Calculated properties

Compound & Symmetry & Functional & Result \\
\hline
orthorhombic Li$_2$TaO$_3$ & Immm & DFT-r2SCAN & shear modulus 107 GPa; Young modulus 262 GPa \\
hexagonal MoIr$_3$ & P6$_3$/mmc & DFT-r2SCAN & lowest antisite pair formation energy 1.34 eV \\